[PET-OMat-S (machine-learned potential)] Cu4 Hg1 in I4/m, No. 87, -1% strain applied along the [110] axis: V/N = 13.8 Å³/atom